1. interstitial H near the interface of amorphous SiO2 on β-Ga2O3(010), 1.6 Å into the amorphous SiO2 from interface 2, bonded to 1 O at charge +1, bonded to 1 Ga at charge -1: TASK (remark: one site in one model; includes a wider rearrangement of the stack; its depth differs with its charge; the same calculation in HSE06 missed its lab check) (+1/-1) charge transition level above the VBM of β-Ga2O3 2.70 eV
2. missing O atom near the interface of noncrystalline Al2O3 with the β-Ga2O3(-201) surface, 0.7 Å into the amorphous Al2O3 from interface 2: HISS (remark: one site in one model; a metastable level in HSE06; a lower structure may be missing; the same calculation in HSE06 missed its lab check) (+2/+1) charge transition level above the VBM of β-Ga2O3 4.67 eV